Simulation summary

Crystal, Space group, System, Functional, Remark, Result
AuNaTe4, "P2/c, no. 13", -, mBJ, -, calculated energy band gap 0.77 eV
Cs2RbInF6, Fm-3m, -, DFT-PBEsol, -, lattice parameter a 9.428 Å; volumetric mass density 4.598 g/cm³; mean NN distance 2.389 Å
zinc(II) sulfide, "P3m1, no. 156", -1.2% strain applied along the [0001] axis, DFT-PBEsol, -, ⟨ε_⊥⟩ 0.323 %
InGaCuO4, "R3m, no. 160", -, DFT-PBE, -, net spin moment 0.14 μB per atom
Hf3SnSe8, P-3m1, +0.8% biaxial strain in the (0001) plane, PBE+D3(BJ), -, electronic DOS in a window of about ±0.4 eV centered on the Fermi energy 0.185 states/eV per atom; energy relative to the unstrained structure 1.193 meV per atom; avg. in-plane stress (+ = tension) 0.922 GPa
γ-indium monoselenide, -, -, PBE+D3(BJ), -, lowest zone-center optical phonon frequency (negative if imaginary) 38.56 cm^-1
PbZn2SeTe2, "Imm2, no. 44", -, mBJ, doubtful, harmonic average of the effective mass of holes over crystal directions 0.528 m₀
Mg2ZnO3, "Pmmm, no. 47", external pressure of 6 GPa, PBE+D3(BJ), -, calculated energy band gap 2.63 eV
Be3P2, Ia-3, -, DFT-r2SCAN, -, volume 13.2 A^3/atom
Zn2SSe, "P3m1, no. 156", "under uniaxial strain of -2.25% in the [0001] direction, other dimensions fixed", HSE06@PBE, -, calculated minimum direct energy gap 2.789 eV
SnSi3O8, P2/m, -, DFT-PBEsol, -, volume 8.9 A^3/atom
MoNbS4, "P-6m2, no. 187", (0001)-plane biaxial strain: -1.2%, DFT (LDA), -, volume 17.1 A^3/atom